Calculated properties

Within DFT (LDA), the (001) facet of tetragonal Al₂Os (I4/mmm, #139) (film 12.4 angstroms in thickness) is found to have a computed E_gap of 0.00 eV.
The (010) facet of orthorhombic AgW (Cmme, #67) (film 8.9 angstroms in thickness) was studied in HSEsol, where its computed E_gap equals 0.00 eV.